Calculated properties

Crystal; System; Method; Remark; Minimum ALD-window substrate temperature (50–400 °C scanned) [°C]
RuCp(CO)2Me/purge/O₃/purge sequence for thermal Ru ALD on Ru(0001); doses: 10 Pa for 2 s then 100 Pa for 10 s, with 5 s purges; a mean-field microkinetic model on optB88-vdW//rev-vdW-DF2 (worse than guessing on published processes); "this model missed its lab check; the model has no sink for the precursor's carbon, so any that stays limits growth; near this end, the cycles swing, perhaps falsely, and their mean is taken"; 250